low-density a-InGaZnO<sub>4</sub> (ρ = 5.24 g/cm³), O atom (bonded to 2 In and 1 Ga; 3.05 Å from the defect) at an O vacancy (charge +2; the missing O was bonded to 2 In and 2 Zn; nearest metals Zn at 2.3 Å, In at 2.5 Å, Zn at 3.1 Å, Ga at 3.3 Å and In at 3.3 Å) by HSE06 on r2SCAN geometries (remark: such values missed their lab check; a learned potential made the glass) → ¹⁷O C_Q 5.68 MHz